Computed values

[PBE] Ni3CoB2 [C2, monoclinic], -2.4% biaxial strain in the (100) plane: net magnetization = 0.0 μB per atom
[PBEsol] boron nitride (BN), ultrathin sheet, +0.75% biaxial strain in its plane: E_vac − E_CBM = 1.3 eV